Simulation summary

formula  symmetry  system  functional  remark  result
C vacancy near the SiO2/4H-SiC(11-20) interface  -  5.3 Å inside the 4H-SiC as measured from interface 1, site with 4 bonds to Si  DFT-HSE06  one site in one model; a metastable level; this method missed its lab check  thermodynamic charge-state transition energy (-1/-2) measured from the valence band top of amorphous SiO2 5.16 eV; conduction band minimum of amorphous SiO2 minus the (-1/-2) charge transition level 2.31 eV
near-interface V_O, amorphous HfO2 on 1L WSe2  -  site in the amorphous HfO2 film, 2.0 Å off interface 1, CN = 3 (Hf)  HISS  one site in one model; a metastable level in HSE06; the same calculation in HSE06 missed its lab check  energy separation from the monolayer WSe2 VBM up to the (+1/0) transition level 1.72 eV
SiH4* → SiH3* + H* step on Ni-terminated δ-Ni2Si(100), indexed with b < a < c, at an Si precoverage of 13.4 nm⁻²  -  lateral cell area: 1.05 nm²  harmonic transition-state theory on rev-vdW-DF2  this method missed its lab check on clean surfaces' barriers; the surface itself rearranges  log10(kf/s⁻¹) at 200 °C 5.8; log10(kf/s⁻¹) at 300 °C 6.7; log10(kf/s⁻¹) at 400 °C 7.4; log10 kb (s⁻¹ per site, unit coverages) at 300 °C -3.1; reactive sticking coefficient at 300 °C (log10) -4.7
HfZrO4  Pc, no. 7  point defect Si_Hf, total spin moment of 1 μB in the +1 charge state and 0 μB in the 0 charge state  HISS  it has rearranged away from the named sites; this method missed its lab check  ε(+1/0) − Ev 1.57 eV; Ec − ε(+1/0) 4.92 eV
gas-phase ligand exchange NiCl2 + Al(N(CH3)2)3 → Ni(N(CH3)2)Cl + Al(N(CH3)2)2Cl  -  -  PW6B95-D3(BJ)//ωB97X-D3(BJ)  not checked against measurements  298 K reaction enthalpy -27.2 kJ mol⁻¹
reaction Ir(Cp)* + O* → Ir* + cyclo[CH(O)CHCHCHCH]* on Ir(100)  -  -  harmonic transition-state theory on optB88-vdW//rev-vdW-DF2  the same calculation in rev-vdW-DF2 missed its lab check on barriers; the saddle is only one stage's, and another may be higher; DFT didn't follow the whole path; the saddle is mainly another motion than the bond's breaking  log10 of the forward rate constant in s⁻¹ at 200 °C, per site at unit coverages -7.8; log10 of the forward rate constant in s⁻¹ at 300 °C, per site at unit coverages -4.4; log10 of the forward rate constant in s⁻¹ at 400 °C, per site at unit coverages -2.1; log10 kb (s⁻¹ per site, unit coverages) at 300 °C 3.0
zinc-blende InP  -  point defect C_i, q = +2, n_def = 1 × 10²⁰ cm⁻³, no scattering by free carriers  r2SCAN + T-matrix and Boltzmann transport  this method missed its lab check on dopants that give free carriers; the defect's scattering is probably a little low  lattice thermal conductivity at 300 K with defect scattering from force-constant changes only (defect mass neglected) 14.8 W m-1 K-1
Si(100)-(2×1), with one H on each dimer atom  -  reaction Si-H* + FeCp2 → Si-Fe(C5H5)* + CpH (ligand exchange on a hydrogen-ended surface), 1.18 nm² cell  r2SCAN+rVV10  its electronic state is in doubt  new Fe-Si bond length in the product 2.31 Å
TaN  Fm-3m, no. 225  freestanding 1.1 nm (100) film, thickness of 5 atomic planes  RPBE on rescaled r2SCAN geometries  not checked against measurements  formation energy per atom relative to the parent bulk crystal at 0 K 0.105 eV/atom; energy relative to bulk, normalised to the nominal surface area (T = 0 K) 0.86 J m-2
α-cristobalite SiO2(101) with 4.9 single silanols per nm²  -  band of the O-H stretch of weakly hydrogen-bonded OH bonded to Hf and Si (one mode per cell) at the reacting site after the step B-O-H* + Hf(NMe2)4 → B-O-Hf(NMe2)3* + HNMe2 (earlier: BCl3 binds at O-H and loses Cl as HCl, then H2O replaces the grafted group's Cl with OH, releasing HCl (twice)), 1.6 nm² cell  r2SCAN+rVV10  the product may have lower forms  avg. bond length (stretching bonds) 0.974 Å; k∥ (Cartesian, interatomic, along the bond) 43.8 eV/Å²; H···N hydrogen bond distance 2.28 Å
a bilayer of SnSSe (S-Sn-Se from the bottom) on HfSe2 in AbC AbC stacking  -  sites lettered from the bottom, anions in capitals, strained to a common lattice  rev-vdW-DF2  not checked against measurements  Δφ (electrostatic potential in vacuum, above minus below) 182.2 mV; interlayer C-mode frequency (rigid-layer approximation) 17.7 cm⁻¹; rigid-layer breathing mode frequency 29.5 cm⁻¹
hydroxylated alpha-phase Al2O3 (0001) with 15.3 × 10¹⁴ bridging OH groups per cm²  -  Ta atom (bonded to 5 O, and to O of the surface) of intact adsorbed Ta(OEt)5, areal coverage of 0.73 per square nanometer  PBEsol ΔSCF on r2SCAN+rVV10 geometries  not checked against measurements; less sure for a transition metal in a compound  core-level Ta 4f7/2 binding-energy shift (relative to Ta bonded to 5 O in gaseous Ta(OEt)5) -0.62 eV
first transition state in the aqueous cleavage of the Si-N bond of Si(OSi(OH)3)(OH)2-NHSiH3 (a cluster model of nitride with silica on it) by HF with H3PO4  -  3 further explicit waters, etchant at 1 mol/L, its parts already together, associative path; at this point: Si-F forms  ωB97M-V/SMD//B3LYP-D4  -  bond order (Wiberg) of the Si–N linkage to the departing fragment 0.52; IAO partial charge of the central Si 1.91 e; leaving N atom charge (IAO) -0.94 e; Wiberg index of the developing Si···F bond 0.15
single CuInP2S6-type layer of AgGaP2S6  -  after relaxation of an initially polar structure  r2SCAN+rVV10  not checked against measurements; it has no polar well  Ag-S distance for Ag with 6 neighbors 2.74 Å; Ga-S distance for Ga with 6 neighbors 2.50 Å
A-La2O3  -  point defect Ca_i, most stable configuration on the diffusion path  DFT-HSE06  not checked against measurements  V_rel (q = +2, EF = VBM) 15.9 Å^3; relaxation volume ΔV_rel of the +2 charge state, Fermi energy at the conduction band edge 17.5 Å^3
Ta_i in amorphous W36Si14N50  -  atom relaxed after insertion at the largest voids, unweighted mean over sites  PBEsol on r2SCAN geometries  the same calculation in r2SCAN missed its lab check; a learned potential made the glass; other atoms move most in some hops; the glass settled further at some sites; single hops understate the barrier to diffusion  lowest hopping barrier (single jump) 1.87 eV; solution energy at the easiest hop's saddle against bulk Ta 0.26 eV
AlN(10-10), with one OH on each top Al and one H on each top N  -  band of the torsion of CH3 bonded to N (mixed with the skeletal bend at Hf bonded to three N and two O; 3 modes per cell) at the reacting site after the step O-H* + Hf(NMe2)4 → O-Hf(NMe2)3* + HNMe2, 0.9 nm² cell  r2SCAN+rVV10  not checked against measurements; noisy force constants; the product may have lower forms; less sure, as it couples to atoms that were held  absolute IR intensity A per cell (E-field perpendicular to the surface) 9.6 km/mol
HfF4 (-111)  -  reaction Hf* + 4 F* + 2 Zn(C2H5)2(g) → Hf vacancy + HfF2(C2H5)2(g) + 2 ZnF(C2H5)(g) at a top Hf atom (originally bonded to 6 F), A = 1.78 nm² per surface cell  RPBE//r2SCAN+rVV10  r2SCAN+rVV10 missed its lab check on which materials etch  overall ΔE per removed atom 3.42 eV
amorphous Ga-Zn oxide (Ga:Zn = 5:1)  -  Ga atom (with a share of the trapped electrons; neighbours O at 1.85, 1.98 and 1.98 Å; nearest metal Ga at 2.53 Å; 1.54 Å from the defect) at an O vacancy with one H 2.0 Å away (charge -1; as H on metal; the missing O was bonded to 3 Ga; the metals nearest to the vacant site are Ga at 1.2 Å, Ga at 1.5 Å, Ga at 2.9 Å, Ga at 3.3 Å and Ga at 3.5 Å)  LAK on r2SCAN geometries  such values missed their lab check; a learned potential made the glass; metals trap two of the electrons; includes a lasting rearrangement of the glass  NQCC C_Q for Ga-71 28.2 MHz; ηQ 0.68
monoclinic As2Se3  P2_1/c, no. 14  point defect Ir_As, Wyckoff position 4e, coordinated by 3 Se at 2.43 Å on average  DD-RSH-CAM  -  minimum Ir–As interatomic distance in charge state -2 2.44 Å; off-center displacement of Ir (charge state -2) 1.29 Å; minimum Ir–As interatomic distance in charge state -3 2.40 Å; off-center displacement of Ir (charge state -3) 1.31 Å
product complex for the gas-phase protonolysis reaction MoH(O)2Br + H2 → MoH2(O)2 + HBr  -  calculated as a singlet  PBE0-D3(BJ)//ωB97X-D3(BJ)  not checked against measurements  H_rel (298 K, separated reactants as zero) 105.1 kJ mol⁻¹
the aqueous cleavage of the Si-O bond of Si(C6H5)(OH)2-OSiH3 (a cluster model of a low-k film or a silane's monolayer) by water  -  3 further explicit waters, in pure water, associative path  B3LYP-D4/C-PCM  this method missed its lab check  ΔG at 25 °C from the lower to the upper of the two points defining the ωB97M-V barrier 95.4 kJ mol⁻¹
Ru  P6_3/mmc, no. 194  silver atoms randomly occupying ruthenium lattice sites, concentration of 3.1 per 100 host sites  r2SCAN on PBEsol geometries  -  DOS at EF 0.82 states/(eV atom)
a shorted capacitor of polar (Pca21) Hf0.5Zr0.5O2 (001) between O-ended IrO2(100) electrodes  -  8 cation planes thick, ordered alloy, rutile IrO2 strained to fit the film, abrupt single-domain model, polarization counted from cubic fluorite, with 1/2 O removed and 1/2 F added for each outermost cation at its top interface, polarized toward the top interface  r2SCAN+rVV10  not checked against measurements; an electrode reconstructed; the film became distorted at an interface; the reference film became distorted at an interface  electron barrier shift ΔΦe at the upper interface (nonstoichiometric minus stoichiometric) 0.12 eV
zinc-blende SiGe  -  point defect W_Si, ordered alloy, ground-state structure in each charge state  DD-r2SCAN  not checked against measurements  elastic dipole P at charge 0, with Pij = P δij (positive for expansion of the host) 4.0 eV
amorphous In-Zn oxide (In:Zn = 1:2)  -  Zn atom (bonded to 4 O; to 5 O without the defect; 2.17 Å from the defect) at an O vacancy (charge 0; the missing O was bonded to 1 In and 3 Zn; nearest metals Zn at 1.6 Å, In at 1.6 Å, Zn at 2.2 Å, Zn at 2.8 Å and In at 3.3 Å)  LAK on r2SCAN geometries  such values missed their lab check; a learned potential made the glass; it may ionize in a larger cell  C_Q (e²qQ/h) of ⁶⁷Zn -12.5 MHz
B interstitial within a freestanding 1T-PtSe2 monolayer  -  -  dielectric-dependent range-separated hybrid r2SCAN  -  most stable charge state for EF at midgap 0.00 e; upper limit of the stable charge-state range 1 e; minimum stable charge state -1 e
amorphous In-Ga-Zn oxide (In:Ga:Zn = 2:1:3)  -  Zn atom (bonded to 4 O at 1.95 to 2.04 Å), defect-free, quenched sample 7  HSE06 on r2SCAN geometries  such values missed their lab check; a learned potential made the glass  C_Q (e²qQ/h) of ⁶⁷Zn -13.0 MHz
clean Ni(111)  -  ordered monolayer of the phosphonic acid C7H9O3P (R-PO(OH)2 → RPO3H* + ½ H2, R = benzyl), 3.21 × 10¹⁴ molecules/cm², 1 per cell  r2SCAN+rVV10 on rev-vdW-DF2 geometries  not checked against measurements  grafting energy per molecule from the vapour onto the ungrafted surface (favourable when negative) -2.33 eV; surface work function prior to functionalisation 5.01 eV
amorphous InGaZnO4 generated with a cooling rate of 3 K/ps  -  O atom (neighbours Ga at 1.87 Å (which has 4 O), Zn at 1.99 Å (5 O), In at 2.22 Å (6 O), In at 2.29 Å (6 O)), pristine structure from quench run 8, 1 eV line broadening, absolute energy scale set by the measured peak of ZnO  LAK with a full core hole on r2SCAN geometries  such values missed their lab check; a learned potential made the glass  oxygen K-edge XAS onset (0.25 Mb cross-section threshold) 532.53 eV; O K-edge XAS intensity-weighted average energy (IWAE, 528–548 eV) 538.62 eV; 1st peak energy in O K-XANES (of 4 peaks) 534.5 eV; energy of the 2nd of 4 maxima in the oxygen K-edge X-ray absorption spectrum 537.0 eV; O K-edge XAS peak energy E_peak (3rd of 4) 540.6 eV; X-ray absorption peak energy Ep (O K edge, 4th of 4 peaks) 547.0 eV
antipolar orthorhombic (Pbca) HfO2 with Er on 6.25% of the cation sites and compensating vacancies on 1.56% of the O sites  -  clamped to the polar phase's (111) plane at +2% biaxial strain, in its own lowest orientation, one quasi-random Hf30Er2O63 cell  DFT (LDA)  not checked against measurements  shortest cell edge in the pseudocubic setting 5.042 Å; intermediate edge length of the pseudocubic cell 5.057 Å; longest pseudocubic axis 5.216 Å
interstitial H in non-crystalline SnO2  -  site mean  DFT-HSE06  a learned potential made the glass; not checked against measurements; leaves out levels buried in the valence band, so may be too shallow; some of its traps are shallow in r2SCAN, and may ionise in a larger cell  occupied single-particle defect level vs. conduction band minimum, q = -1, hydroxyl adjacent to two trapped electrons -0.92 eV